Calculated properties

[r2SCAN+rVV10] HfNi2Si2 (space group I4/mmm), at 5 GPa: mean atomic volume = 12.9 Å^3/atom